First-principles data

At the PBE level, hafnium zirconium oxide (HfZr3O8) (C2/c) shows a formation energy of -3.49 eV/atom. According to AM05, CuAu-I AlAs2Ga has a formation energy of -0.36 eV/atom. According to PBE, calcium tantalum oxide (CaTa2O6) (P4_2/mnm) (remark: doubtful) has a CBM effective mass of 2.08 m_e. At the PBE level, intermetallic SrEuAl8 (Cmmm) shows a cell volume per atom of 21.8 Å³/atom.